- Nb2MnSi2(100) slab (space group P4/mbm), 12.6 Å thick film: PBEsol (remark: not the ground state) computed band-gap energy 0.0 eV